Formula & Symmetry & Case & Functional & Remark & Result \\
\hline
SrCaSn & F-43m & (110) surface, 13.6 Å film & WC & - & ionization potential (IP) 3.26 eV \\
Ni2GeO4 & Fd-3m & Al substituting for Ni, 1 in 8 & PBEsol & - & total magnetization of the cell 13.04 Bohr magnetons; largest on-site spin moment 1.524 Bohr magnetons \\
hexagonal TiZnO$_{3}$ & - & substitutional vanadium on the zinc site, V doping level: 25% & r2SCAN50 & - & calculated HOMO-LUMO energy gap ΔE$_{HL}$ 5.764 eV; total magnetization of the cell 3 Bohr magnetons; largest on-site spin moment 2.448 Bohr magnetons \\
Ta$_{6}$GaSb (tantalum gallium antimonide) & Pm$\bar{3}$ & neutral antimony-on-tantalum antisite defect (SbTa), 32-atom supercell, elemental reference states & PET-OMAD-S (machine-learned potential) & - & E$_{f}$ 1.31 eV \\
TlPdF$_{3}$ (thallium palladium fluoride) & Pm$\bar{3}$m & neutral fluorine-site vacancy (VF), 40-atom host supercell & r2SCAN+SOC & - & N(E) within ~0.4 eV of E$_{F}$ 0.293 states/eV per atom \\
intermetallic MgRhPdGa & F$\bar{4}$3m & neutral palladium-site vacancy (VPd), 32-atom host supercell & HSE06 & - & N(E) within ~0.4 eV of E$_{F}$ 0.287 states/eV per atom \\
Ge$_{5}$Si$_{2}$C$_{9}$ & Pm & - & PBEsol & - & N(E) within ~0.4 eV of E$_{F}$ 0.173 states/eV per atom \\
Fe$_{3}$In$_{2}$Si$_{3}$ (iron indium silicide) & P$\bar{1}$ & - & HSE06 & - & formation energy per atom 0.37 eV per atom \\
cubic IrAgCs2Cl6(110) surface & Fm-3m & film 14.2 angstroms in thickness & HSE06 & - & mean distance to the closest neighbouring atom 2.624 Å; slab thickness between the outermost nuclei 14.20 Å; minimum interatomic distance 2.315 Å \\
VHf$_{2}$Se$_{3}$Te$_{3}$ & Cm & nanosheet, number of layers: 2 & HSE06+D3(BJ) & doubtful: this k-mesh is coarse for a metal & work function φ 5.60 eV \\
TaRuCo2 & I4/mmm & (100) surface, 3.7 Å film & r2SCAN & doubtful & work function φ 4.16 eV \\
RuNi$_{3}$Si$_{2}$ (ruthenium nickel silicide) & Pmc2$_{1}$ & - & PET-OMat-S (machine-learned potential) & - & arithmetic mean of the Voigt and Reuss shear moduli 67.64 GPa; aggregate Young's modulus Y (VRH) 183.2 GPa; largest normal-mode wavenumber at the simulation cell's Brillouin-zone center 425.2 cm-1; polycrystalline Poisson's ratio ν (Hill average) 0.354; polycrystalline longitudinal sound velocity 6.171 km/s; v$_{t}$ (polycrystal) 2.932 km/s \\
(0001) intermetallic Ta$_{2}$Nb$_{5}$ surface & R$\bar{3}$m & thickness t = 19.9 Å & PBEsol & - & E$_{surf}$ 2.93 J/m2 \\
intermetallic LiBaBi & P4/nmm & - & r2SCAN & doubtful & CBM effective mass 0.58 m₀ \\
TaNb$_{2}$MoGe$_{8}$ (tantalum niobium molybdenum germanide) & Pm & neutral germanium-site vacancy (VGe) (site 6 of 8), 24-atom host supercell & r2SCAN & - & average outward breathing displacement of the defect's nearest neighbours -0.027 Å; largest host-atom relaxation distance 0.149 Å \\
Al$_{4}$GaInSb$_{2}$As$_{4}$ & Cm & - & PET-OMAD-S (machine-learned potential) & - & polycrystalline longitudinal sound velocity 4.687 km/s; v$_{t}$ (polycrystal) 2.619 km/s; Debye temperature Θ$_{D}$ from the average sound velocity 294.1 K \\